DFT results

rhombohedral MgCd5S2Se4 (R3), Cd-site In (InCd) (next to 1 S and 3 Se), 1 out of 10 | HSE06 | computed largest eigenvalue gap in the neighborhood of the Fermi level: 1.571 eV | computed ε(lowest unoccupied) − ε(highest occupied): 0.000 eV
Ca3TeO6 (P21/c), P substituting for O (site 2 of 3), 1 in 24 | HSE06 | computed largest eigenvalue gap in the neighborhood of the Fermi level: 1.994 eV | computed ε(lowest unoccupied) − ε(highest occupied): 1.664 eV | total spin magnetic moment of the cell: 1 μB | largest local spin magnetic moment μ_spin: 0.458 μB
tetragonal Ag2ZnSiTe4 (I-42m), Si-site Ge (GeSi), 1 out of 5 | HSE06 | computed largest eigenvalue gap in the neighborhood of the Fermi level: 0.823 eV | computed ε(lowest unoccupied) − ε(highest occupied): 0.823 eV
rhombohedral Cd4HgZnTe6 (R3) | PBE0 | computed largest eigenvalue gap in the neighborhood of the Fermi level: 1.892 eV | computed ε(lowest unoccupied) − ε(highest occupied): 1.892 eV